DFT results

According to r2SCAN+rVV10, the etch step (*Si)(*SiH)2SiH + HCl(g) → (*SiH)2SiHCl + *SiH (HCl breaking the Si-Si back bond) on Si(110) surface with each topmost Si atom bonded to one H atom (1.25 nm² cell) (remark: its k-points omit Γ, so the gap may be too wide) has a HOMO level of the slab before the etch step (E_vac = 0) of -5.31 eV and a position of the slab's lowest empty level prior to reaction, with the vacuum level set to zero of -3.23 eV.
According to r2SCAN+rVV10, the etch step (*O)SiF3 + PF3(g) → *OPF2 + SiF4(g) (PF3 breaking the last Si-O back bond; once the site has reacted with 2 HF) on amorphous SiO2 slab terminated with OH at an areal density of 4.1 nm⁻² (at the Si that starts bonded to F at 1.56, F at 1.57, F at 1.57 and O at 1.60 Å, whose 1.60 Å bond breaks, 1.45 nm² cell) (remark: one patch of a glass that a learned potential made; one site of one small amorphous model; the surface is metastable, as it has a lower form) has an E_HOMO − E_vac of the slab (after the step, any gaseous product desorbed) of -7.17 eV, a lowest unoccupied energy level of the slab relative to vacuum after the reaction step and removal of any gaseous product of -1.92 eV and an outward surface dipole change per cell from before to after the step, with any gas-phase product removed of -0.12 e Å.
At the r2SCAN+rVV10 level, the etch step (*N)2(*NH)Ti(NH2) + HF(g) + H2O(g) → (*N)2(*NH)TiF + H2O(g) + NH3(g) (HF replacing NH2, with H2O as the proton's relay; Ti in place of the reacting Si atom) on β-Si3N4(0001) with surface group densities of 6.0 nm⁻² for NH2 and 6.0 nm⁻² for NH (1.50 nm² cell) shows a HOMO level of the slab before the etch step (E_vac = 0) of -4.27 eV, a position of the slab's lowest empty level prior to reaction, with the vacuum level set to zero of -1.27 eV, an E_HOMO − E_vac of the slab (after the step, any gaseous product desorbed) of -4.51 eV and a lowest unoccupied energy level of the slab relative to vacuum after the reaction step and removal of any gaseous product of -1.59 eV.